Relaxed structures from a DFT study of the asymmetric 27.8° grain boundary (2 -8 7)/(-10 4 1) (Σ13) in L12 Al3Li

They can include metastable forms and reference structures, such as a clean host or a free molecule. Learned potentials proposed many of the starting structures, and made any amorphous part.

A form of the boundary (261 Al and 87 Li atoms), relaxed in r2SCAN:
348
Lattice="12.0028 0 0.0088 4.0009 14.4256 0.0049 0.9101 -3.456 32.7897" pbc="T T T"
Al 0 0 0
Li 2 7.213 0
Al 2.672 0.929 0.177
Al 4.665 8.141 0.172
Al 5.342 1.848 0.383
Li 7.329 9.072 0.373
Al 8.008 2.772 0.562
Al 10 9.997 0.557
Li 12.661 10.914 0.741
Al 10.675 3.694 0.75
Al 1.339 4.621 0.925
Al 15.327 11.835 0.924
Al 4.003 5.546 1.117
Li 5.997 12.759 1.108
Al 6.673 6.481 1.263
Al 8.678 13.682 1.284
Li 7.335 0.18 1.488
Al 9.338 7.395 1.483
Al 10.001 1.11 1.667
Al 12.008 8.32 1.654
Li 0.674 2.038 1.826
Al 2.67 9.25 1.829
Al 5.34 10.17 2.035
Al 3.339 2.964 2.051
Li 6.006 3.886 2.211
Al 8 11.091 2.219
Al 8.679 4.804 2.396
Al 10.676 12.018 2.417
Li 11.338 5.715 2.626
Al 13.318 12.943 2.609
Al 2.015 6.648 2.752
Al 16.001 13.863 2.753
Li 4.689 7.605 2.935
Al 2.664 0.379 2.957
Al 7.358 8.501 3.136
Al 5.329 1.289 3.17
Al 7.995 2.223 3.343
Li 10.013 9.431 3.302
Al 10.676 3.125 3.537
Al 12.671 10.338 3.538
Al 1.347 4.042 3.705
Li 3.329 11.252 3.658
Al 4.039 5.013 3.903
Al 6.005 12.218 3.88
Al 6.685 5.925 4.015
Li 8.687 13.132 3.995
Al 7.32 -0.349 4.275
Al 9.338 6.839 4.293
Li 9.98 0.581 4.426
Al 11.981 7.761 4.424
Al 12.656 1.472 4.555
Al 14.662 8.686 4.582
Li 3.365 2.449 4.853
Al 5.377 9.652 4.868
Al 5.974 3.319 4.982
Al 7.989 10.53 4.953
Li 8.711 4.221 5.166
Al 10.685 11.456 5.197
Al 11.311 5.105 5.428
Li 13.957 6.025 5.43
Al 13.296 12.378 5.373
Al 15.919 13.219 5.472
Al 2.718 -0.156 5.663
Al 4.751 7.096 5.68
Li 7.322 7.992 6.016
Al 5.286 0.82 6.067
Al 7.972 1.721 6.131
Al 9.993 8.906 6.089
Al 1.361 3.404 6.435
Al 3.361 10.634 6.408
Al 10.703 2.615 6.565
Al 8.671 12.522 6.645
Al 6.704 5.265 6.651
Li 12.668 9.853 6.652
Li 5.962 11.892 6.8
Al 12.009 7.129 7.045
Li 11.173 13.588 7.047
Al 9.937 -0.029 7.106
Li 3.885 4.946 7.136
Al 9.208 6.338 7.075
Al 0.637 0.704 7.194
Al 2.67 7.866 7.193
Al 5.546 9.412 7.748
Al 3.682 2.327 7.794
Al 8.557 3.773 8.009
Li 10.508 11.025 8.077
Al 13.387 5.331 8.35
Al 15.36 12.535 8.305
Li 3.617 -0.342 8.436
Al 5.67 6.821 8.472
Al 10.44 8.356 8.71
Al 8.314 1.139 8.787
Al 5.819 3.967 8.924
Al 7.755 11.226 8.902
Li 13.115 2.578 9.006
Al 15.081 9.773 8.97
Li 10.63 5.449 9.135
Al 12.598 12.7 9.154
Al 5.714 1.22 9.422
Li 7.756 8.441 9.358
Al 1.142 -0.263 9.587
Al 3.196 6.935 9.597
Al 10.431 2.708 9.724
Al 12.462 9.957 9.777
Al 3.217 4.182 9.955
Al 7.842 5.685 9.972
Li 5.174 11.374 9.956
Al 9.812 12.923 9.983
Al 12.486 7.186 10.24
Li 10.443 -0.027 10.271
Al 3.132 1.436 10.483
Al 5.124 8.643 10.508
Al 9.733 10.164 10.623
Li 7.756 2.94 10.678
Al 12.475 4.401 10.871
Al 14.46 11.63 10.875
Al 7.167 13.04 11.002
Li 5.193 5.818 11.062
Al 7.753 0.094 11.216
Al 9.791 7.332 11.173
Al 12.425 1.605 11.449
Li 14.437 8.825 11.481
Al 5.149 3.063 11.574
Al 7.132 10.278 11.559
Al 9.791 4.565 11.731
Li 11.771 11.792 11.775
Al 0.457 -1.173 12.026
Al 2.457 6.013 12.023
Li 5.124 0.301 12.121
Al 7.145 7.509 12.09
Al 9.767 1.795 12.32
Al 11.775 9.009 12.312
Li 2.461 3.251 12.523
Al 4.459 10.483 12.542
Al 7.152 4.757 12.672
Al 9.131 11.973 12.676
Al 9.79 -0.965 12.9
Li 11.788 6.239 12.868
Al 2.469 0.49 13.076
Al 4.469 7.691 13.076
Al 7.124 1.966 13.249
Li 9.128 9.183 13.221
Al 11.78 3.456 13.438
Al 13.789 10.679 13.445
Al 4.472 4.916 13.629
Li 6.479 12.136 13.61
Al 7.126 -0.799 13.815
Al 9.138 6.407 13.797
Li 11.793 0.688 14.024
Al 13.789 7.891 13.998
Al 4.467 2.153 14.178
Al 6.473 9.355 14.151
Li 9.133 3.638 14.356
Al 11.128 10.848 14.354
Al 13.797 5.11 14.565
Al 15.799 12.33 14.566
Al 4.468 -0.614 14.729
Li 6.474 6.591 14.722
Al 9.13 0.872 14.925
Al 11.124 8.077 14.915
Al 1.8 2.341 15.107
Li 3.794 9.55 15.104
Al 6.475 3.821 15.273
Al 8.469 11.03 15.266
Al 11.128 5.306 15.477
Li 13.132 12.526 15.483
Al 1.805 -0.433 15.651
Al 3.803 6.781 15.661
Li 6.475 1.05 15.843
Al 8.466 8.258 15.832
Al 11.133 2.534 16.035
Al 13.123 9.745 16.026
Li 3.809 4.003 16.211
Al 5.803 11.213 16.193
Al 6.469 -1.726 16.395
Al 8.469 5.487 16.395
Al 11.134 -0.239 16.597
Li 13.129 6.971 16.578
Al 3.815 1.229 16.764
Al 5.805 8.44 16.755
Li 10.463 9.925 16.947
Al 8.472 2.716 16.958
Al 13.135 4.193 17.128
Al 15.133 11.407 17.138
Li 3.806 -1.552 17.307
Al 5.81 5.668 17.312
Al 8.469 -0.056 17.524
Al 10.463 7.153 17.516
Li 13.144 1.424 17.685
Al 15.138 8.633 17.682
Al 5.814 2.897 17.874
Al 7.808 10.102 17.865
Li 10.463 4.383 18.068
Al 12.47 11.588 18.061
Al 1.139 -1.356 18.224
Al 3.141 5.864 18.224
Al 5.81 0.126 18.435
Li 7.805 7.336 18.434
Al 10.465 1.619 18.638
Al 12.47 8.821 18.612
Al 3.149 3.083 18.792
Li 5.145 10.286 18.765
Al 7.8 4.567 18.993
Al 9.812 11.773 18.974
Li 10.459 -1.162 19.18
Al 12.466 6.058 19.161
Al 3.148 0.295 19.344
Al 5.158 7.518 19.351
Al 9.814 9.008 19.541
Li 7.81 1.791 19.568
Al 12.468 3.283 19.713
Al 14.469 10.484 19.714
Li 5.15 4.735 19.922
Al 7.148 11.939 19.89
Al 7.807 -0.999 20.113
Al 9.786 6.217 20.118
Al 12.479 0.491 20.248
Li 14.476 7.723 20.267
Al 5.163 1.965 20.478
Al 7.171 9.179 20.47
Al 9.793 3.465 20.699
Li 11.814 10.673 20.669
Al 14.481 4.961 20.767
Al 16.481 12.147 20.763
Li 5.167 -0.818 21.014
Al 7.147 6.409 21.059
Al 9.805 0.696 21.23
Al 11.789 7.911 21.216
Li 2.5 2.149 21.308
Al 4.513 9.369 21.34
Al 7.147 3.642 21.616
Al 9.185 10.881 21.574
Li 11.745 5.156 21.728
Al 9.771 -2.066 21.787
Al 2.478 -0.656 21.915
Al 4.463 6.573 21.918
Li 9.182 8.035 22.112
Al 7.204 0.81 22.166
Al 11.814 2.331 22.282
Al 13.806 9.538 22.307
Al 4.452 3.789 22.55
Li 6.495 11.001 22.519
Al 7.126 -1.948 22.807
Li 11.764 -0.4 22.834
Al 9.096 5.289 22.817
Al 13.721 6.793 22.835
Al 4.476 1.017 23.012
Al 6.507 8.266 23.066
Al 13.742 4.039 23.193
Al 15.796 11.237 23.203
Li 9.182 2.534 23.431
Al 11.224 9.754 23.368
Al 4.34 -1.726 23.635
Li 6.308 5.525 23.655
Al 1.857 1.201 23.819
Li 3.823 8.397 23.784
Al 9.183 -0.252 23.887
Al 11.119 7.007 23.866
Al 8.624 9.835 24.002
Al 6.498 2.618 24.079
Al 11.268 4.153 24.318
Al 3.551 5.643 24.44
Li 13.321 11.317 24.353
Al 1.578 -1.561 24.485
Li 6.43 -0.051 24.713
Al 8.381 7.201 24.78
Al 11.392 1.562 25.041
Al 13.256 8.648 24.995
Al 14.268 3.108 25.597
Al 16.301 10.27 25.595
Li 5.765 -2.614 25.743
Al 4.929 3.845 25.745
Al 7.73 4.636 25.714
Li 13.053 6.028 25.653
Al 7.001 11.003 25.684
Li 10.976 -0.918 25.989
Al 8.267 -1.547 26.144
Li 4.27 1.121 26.138
Al 10.234 5.709 26.138
Al 6.235 8.359 26.225
Al 13.577 0.34 26.382
Al 15.576 7.57 26.355
Al 6.945 2.068 26.7
Al 8.966 9.253 26.659
Al 11.652 10.154 26.723
Li 9.616 2.982 26.773
Al 12.187 3.878 27.11
Al 14.22 11.13 27.126
Al 1.019 -2.245 27.317
Al 3.642 -1.404 27.417
Li 2.98 4.95 27.359
Al 5.627 5.869 27.362
Al 6.253 -0.482 27.593
Li 8.227 6.753 27.623
Al 8.949 0.444 27.837
Al 10.964 7.655 27.808
Al 11.561 1.322 27.922
Li 13.572 8.525 27.936
Al 2.276 2.288 28.208
Al 4.282 9.502 28.235
Al 4.957 3.214 28.366
Li 6.958 10.393 28.363
Al 7.6 4.135 28.497
Al 9.618 11.323 28.514
Li 8.251 -2.158 28.794
Al 10.253 5.049 28.774
Al 10.933 -1.244 28.91
Al 12.899 5.961 28.886
Li 1.606 -0.278 29.122
Al 3.588 6.932 29.076
Al 4.267 0.636 29.251
Al 6.262 7.849 29.253
Al 8.943 8.751 29.447
Li 6.925 1.543 29.487
Al 11.609 9.685 29.62
Al 9.58 2.473 29.653
Al 14.274 10.595 29.833
Li 12.249 3.369 29.855
Al 0.937 -2.889 30.036
Al 2.92 4.326 30.029
Al 3.62 -1.969 30.18
Li 5.6 5.259 30.164
Al 6.262 -1.044 30.372
Al 8.259 6.17 30.393
Al 8.938 -0.117 30.571
Li 10.932 7.088 30.579
Al 13.599 8.01 30.738
Al 11.598 0.804 30.754
Al 2.265 1.724 30.952
Li 4.261 8.936 30.955
Al 4.93 2.654 31.135
Al 6.937 9.864 31.122
Al 7.6 3.579 31.306
Li 9.603 10.794 31.302
Al 8.26 -2.708 31.506
Al 10.265 4.494 31.526
Li 10.941 -1.785 31.682
Al 12.935 5.428 31.673
Al 1.611 -0.861 31.866
Al 3.596 6.354 31.856
Li 4.277 0.06 32.049
Al 6.263 7.28 32.039
Al 6.938 0.977 32.233
Al 8.93 8.202 32.228
Li 9.608 1.902 32.416
Al 11.595 9.126 32.406
Al 12.273 2.833 32.617
Al 14.266 10.045 32.613

A form of the boundary (261 Al and 87 Li atoms), relaxed in r2SCAN:
348
Lattice="12.0028 0 -0.0037 4.0009 14.4256 -0.0075 0.8025 -3.5799 32.7924" pbc="T T T"
Al 0 0 0
Li 2 7.213 0
Al 2.665 0.927 0.189
Al 4.669 8.141 0.177
Al 5.34 1.85 0.386
Li 7.335 9.072 0.373
Al 10.006 9.994 0.548
Al 8.003 2.774 0.557
Al 10.671 3.692 0.75
Li 12.67 10.916 0.729
Al 1.332 4.619 0.927
Al 3.335 11.843 0.926
Al 3.996 5.547 1.116
Li 6.005 12.765 1.108
Al 6.673 6.48 1.267
Al 8.674 13.687 1.287
Li 7.338 0.183 1.473
Al 9.341 7.394 1.478
Al 12.011 8.316 1.649
Al 10.005 1.111 1.665
Al 2.674 9.252 1.827
Li 0.671 2.033 1.85
Al 5.349 10.178 2.036
Al 3.335 2.963 2.054
Li 6.002 3.891 2.205
Al 8.012 11.102 2.21
Al 8.678 4.806 2.395
Al 10.683 12.022 2.389
Li 11.337 5.717 2.62
Al 13.325 12.949 2.594
Al 2.008 6.646 2.756
Al 3.999 13.869 2.766
Li 4.688 7.599 2.94
Al 2.67 0.38 2.982
Al 7.363 8.504 3.133
Al 5.331 1.292 3.161
Al 7.999 2.223 3.326
Li 10.025 9.436 3.295
Al 10.677 3.126 3.543
Al 12.68 10.346 3.514
Al 1.337 4.039 3.711
Li 3.34 11.27 3.661
Al 4.025 5.01 3.903
Al 6.022 12.212 3.898
Al 6.673 5.918 4.018
Li 8.698 13.147 4.013
Al 7.33 -0.347 4.251
Al 9.334 6.841 4.275
Li 9.991 0.586 4.435
Al 11.99 7.762 4.428
Al 12.645 1.452 4.612
Al 2.669 8.677 4.575
Al 5.369 9.63 4.839
Li 3.35 2.435 4.867
Al 8.009 10.54 4.95
Al 5.97 3.313 4.962
Li 8.704 4.204 5.151
Al 10.717 11.469 5.169
Al 13.317 12.385 5.333
Al 11.298 5.142 5.434
Li 13.937 6.024 5.446
Al 15.944 13.25 5.504
Al 2.712 -0.158 5.725
Al 4.739 7.084 5.72
Li 7.333 7.959 5.976
Al 5.293 0.826 6.065
Al 7.969 1.716 6.109
Al 9.981 8.929 6.063
Al 1.323 3.423 6.422
Al 3.367 10.643 6.387
Li 12.688 9.852 6.529
Al 10.686 2.632 6.555
Al 6.676 5.234 6.653
Al 8.715 12.533 6.666
Li 5.946 11.848 6.829
Al 9.197 6.271 7.017
Li 11.214 13.59 6.99
Al 9.921 -0.032 7.103
Li 3.843 4.843 7.099
Al 11.937 7.199 7.115
Al 2.616 7.874 7.191
Li 0.61 0.699 7.259
Al 5.454 9.199 7.663
Al 3.565 2.195 7.775
Al 8.05 10.161 7.76
Al 8.503 3.732 8.007
Al 10.609 11.082 8.053
Al 13.31 5.317 8.331
Al 15.354 12.525 8.292
Li 3.537 -0.469 8.505
Al 5.589 6.675 8.535
Al 10.163 8.323 8.693
Al 8.241 1.099 8.765
Al 5.763 3.874 8.91
Li 13.047 2.552 8.995
Al 15.066 9.76 8.955
Al 12.586 12.666 9.124
Li 10.533 5.394 9.154
Al 5.636 1.14 9.393
Al 1.114 -0.404 9.649
Al 3.112 6.881 9.587
Li 7.575 8.306 9.587
Al 10.38 2.645 9.683
Al 12.396 9.853 9.704
Li 5.282 11.254 9.849
Al 3.15 4.116 9.929
Al 7.757 5.593 10.015
Al 9.742 12.862 9.997
Li 10.412 -0.066 10.245
Al 12.377 7.133 10.207
Al 3.055 1.373 10.471
Al 5.038 8.57 10.524
Al 9.628 10.133 10.589
Li 7.697 2.861 10.677
Al 14.426 11.575 10.846
Al 12.402 4.339 10.864
Li 5.101 5.739 11.087
Al 7.111 12.969 11.089
Al 7.687 0.019 11.191
Al 9.709 7.267 11.189
Al 12.361 1.535 11.432
Li 14.36 8.76 11.461
Al 5.08 2.993 11.565
Al 7.063 10.204 11.631
Al 9.725 4.489 11.742
Li 11.725 11.721 11.75
Al 2.373 5.942 12.009
Al 0.392 -1.254 12.056
Li 5.063 0.242 12.124
Al 7.055 7.419 12.154
Al 9.705 1.726 12.308
Al 11.687 8.958 12.28
Li 2.389 3.18 12.51
Al 4.39 10.417 12.537
Al 7.079 4.675 12.684
Al 9.073 11.899 12.672
Al 9.723 -1.033 12.886
Li 11.715 6.181 12.854
Al 2.404 0.418 13.076
Al 4.384 7.624 13.088
Al 7.055 1.894 13.24
Li 9.06 9.11 13.234
Al 11.714 3.392 13.434
Al 13.72 10.609 13.429
Al 4.391 4.841 13.632
Li 6.413 12.068 13.654
Al 7.06 -0.871 13.806
Al 9.069 6.329 13.804
Li 11.728 0.626 14.016
Al 13.709 7.821 13.988
Al 4.396 2.079 14.177
Al 6.394 9.284 14.169
Al 11.062 10.775 14.35
Li 9.06 3.562 14.358
Al 13.724 5.042 14.56
Al 15.725 12.257 14.569
Al 4.405 -0.682 14.738
Li 6.394 6.514 14.739
Al 9.061 0.8 14.913
Al 11.052 8.007 14.908
Al 1.732 2.273 15.107
Li 3.717 9.476 15.105
Al 6.399 3.747 15.279
Al 8.402 10.958 15.28
Al 11.06 5.237 15.47
Li 13.059 12.453 15.473
Al 1.74 -0.497 15.655
Al 3.723 6.706 15.667
Li 6.404 0.982 15.842
Al 8.394 8.188 15.835
Al 11.067 2.464 16.023
Al 13.052 9.673 16.016
Li 3.739 3.928 16.215
Al 5.729 11.141 16.208
Al 8.398 5.416 16.396
Al 10.398 12.629 16.388
Al 11.077 -0.296 16.574
Li 13.067 6.918 16.566
Al 3.754 1.172 16.765
Al 5.739 8.381 16.758
Al 8.412 2.657 16.946
Li 10.402 9.864 16.939
Al 13.083 4.139 17.114
Al 15.066 11.343 17.126
Li 3.747 -1.607 17.309
Al 5.747 5.609 17.312
Al 8.404 -0.113 17.502
Al 10.408 7.099 17.502
Li 13.089 1.369 17.676
Al 15.075 8.573 17.674
Al 5.754 2.839 17.874
Al 7.745 10.046 17.869
Li 10.412 4.332 18.043
Al 12.401 11.527 18.044
Al 1.082 -1.412 18.212
Al 3.082 5.804 18.221
Al 5.744 0.07 18.431
Li 7.746 7.284 18.423
Al 10.413 1.562 18.612
Al 12.411 8.766 18.605
Al 3.098 3.024 18.794
Li 5.078 10.219 18.766
Al 7.737 4.517 18.977
Al 9.746 11.717 18.975
Li 10.393 -1.222 19.128
Al 12.415 6.005 19.15
Al 5.092 7.454 19.347
Al 3.086 0.236 19.353
Li 7.746 1.736 19.547
Al 9.751 8.952 19.541
Al 12.422 3.222 19.693
Al 14.402 10.427 19.706
Li 5.092 4.665 19.927
Al 7.083 11.878 19.895
Al 7.733 -1.053 20.109
Al 9.727 6.17 20.098
Al 12.416 0.429 20.244
Li 14.418 7.666 20.271
Al 5.119 1.888 20.502
Al 7.102 9.12 20.473
Al 9.751 3.427 20.627
Li 11.743 10.604 20.657
Al 16.414 12.099 20.725
Al 14.433 4.903 20.772
Li 5.081 -0.875 21.031
Al 7.081 6.357 21.039
Al 9.744 0.642 21.15
Al 11.727 7.853 21.216
Li 2.446 2.086 21.321
Al 4.445 9.311 21.349
Al 7.097 3.579 21.592
Al 9.12 10.826 21.59
Al 9.695 -2.124 21.692
Li 11.705 5.106 21.694
Al 2.38 -0.73 21.935
Al 4.404 6.506 21.917
Li 9.11 7.985 22.104
Al 7.178 0.712 22.192
Al 11.768 2.275 22.257
Al 13.751 9.472 22.31
Li 6.394 10.912 22.537
Al 4.429 3.713 22.574
Al 7.065 -2.016 22.785
Al 9.049 5.252 22.767
Li 11.524 -0.408 22.932
Al 13.657 6.73 22.852
Al 4.41 0.993 23.077
Al 6.427 8.201 23.098
Al 15.693 11.25 23.133
Li 9.231 2.539 23.194
Al 13.694 3.965 23.194
Al 11.17 9.705 23.389
Li 6.273 5.451 23.627
Al 4.22 -1.821 23.657
Al 1.74 1.086 23.826
Li 3.759 8.293 23.786
Al 11.043 6.972 23.871
Al 8.565 9.747 24.016
Al 6.643 2.522 24.088
Al 11.218 4.171 24.246
Li 13.269 11.315 24.276
Al 1.452 -1.679 24.49
Al 3.497 5.529 24.45
Al 6.198 -0.236 24.728
Al 8.303 7.113 24.774
Al 8.756 0.684 25.021
Al 13.241 8.65 25.006
Al 11.352 1.647 25.118
Li 16.196 10.146 25.523
Al 14.19 2.972 25.59
Al 4.869 3.647 25.666
Li 12.963 6.002 25.682
Al 6.885 10.877 25.679
Li 5.592 -2.745 25.791
Al 7.609 4.575 25.764
Li 10.86 -1.002 25.953
Al 8.092 -1.688 26.115
Al 10.13 5.611 26.128
Al 6.12 8.214 26.226
Li 4.118 0.993 26.252
Al 13.439 0.203 26.395
Al 15.483 7.423 26.359
Al 6.825 1.916 26.718
Al 8.837 9.13 26.673
Al 11.513 10.02 26.716
Li 9.473 2.886 26.806
Al 12.067 3.762 27.062
Al 14.094 11.004 27.056
Al 0.862 -2.404 27.277
Li 2.869 4.821 27.335
Al 5.508 5.704 27.347
Al 3.489 -1.539 27.448
Al 6.089 -0.623 27.612
Li 8.102 6.642 27.631
Al 8.797 0.306 27.832
Al 10.836 7.533 27.819
Al 11.437 1.215 27.942
Li 13.456 8.41 27.915
Al 14.137 2.168 28.206
Al 4.161 9.394 28.17
Li 6.816 10.26 28.346
Al 4.817 3.084 28.353
Al 7.473 4.004 28.506
Al 9.476 11.193 28.53
Li 8.108 -2.301 28.768
Al 10.133 4.927 28.764
Al 10.784 -1.366 28.883
Al 12.781 5.836 28.878
Li 13.466 -0.425 29.12
Al 15.469 6.807 29.07
Al 6.129 7.72 29.239
Al 4.126 0.5 29.267
Li 6.781 1.41 29.486
Al 8.808 8.622 29.456
Al 9.443 2.341 29.648
Al 11.475 9.553 29.62
Li 12.118 3.247 29.841
Al 14.137 10.465 29.799
Al 0.805 -3.023 30.019
Al 14.798 4.2 30.025
Al 3.481 -2.103 30.187
Li 5.469 5.129 30.161
Al 6.123 -1.176 30.392
Al 8.128 6.04 30.386
Al 8.795 -0.256 30.571
Li 10.804 6.955 30.576
Al 11.457 0.667 30.746
Al 13.471 7.883 30.727
Li 16.135 8.813 30.931
Al 14.132 1.594 30.954
Al 4.795 2.53 31.132
Al 6.801 9.735 31.116
Al 7.465 3.452 31.303
Li 9.469 10.663 31.308
Al 8.132 -2.842 31.494
Al 10.133 4.366 31.514
Li 10.801 -1.919 31.673
Al 12.81 5.299 31.665
Al 1.468 -0.997 31.859
Al 3.472 6.226 31.858
Al 6.135 7.154 32.031
Li 4.136 -0.071 32.052
Al 6.8 0.851 32.233
Al 8.803 8.072 32.224
Li 9.471 1.774 32.408
Al 11.466 8.996 32.395
Al 12.137 2.704 32.604
Al 14.141 9.918 32.592
